{"compound": "Ba3CrO6", "space_group": "Cmc21", "method": "HSE06", "calculated band-gap energy [eV]": 1.9}
{"compound": "monoclinic La₂Co₂Ge₂N", "space_group": "C2/m", "method": "r2SCAN", "remark": "the magnetic order is undecided", "largest local moment [μB]": 1.09, "μ0M [T]": 0.22, "unsigned degree of spin polarisation at EF [%]": 19, "E(lowest non-FM order) − E(FM) [meV per magnetic atom]": 4}
{"compound": "beta-Ge3N4", "space_group": "P63/m", "method": "r2SCAN", "calculated Kane energy at the minimum direct band gap [eV]": 0.00}
{"compound": "tetragonal Ag₂HgSiSe₄", "space_group": "I4̄2m", "method": "perturbation theory (r²SCAN)", "AMSET input high-frequency relative permittivity": 9.2}
{"compound": "BaPd3Sb2", "space_group": "C2/m", "method": "r²SCAN+rVV10", "volume [Å³/atom]": 23}
{"compound": "tetragonal In₈Se", "space_group": "I4/mmm", "method": "r2SCAN", "ρ_calc [g/cm^3]": 6.95, "E_coh [eV per atom]": 2.47, "D(EF) [per eV per atom]": 0.45}
{"compound": "Cu2ZnSnSeS3", "space_group": "Cm", "method": "r2SCAN", "magnetization M [μB per atom]": 0.0}
{"compound": "rhombohedral Li₃MgZn", "space_group": "R3m", "system": "spin-orbit: if heavy", "method": "r2SCAN", "r2SCAN square-wire resistivity ρ (w = 8 nm, T = 300 K, any SOC correction included) [μΩ-cm]": 26.6}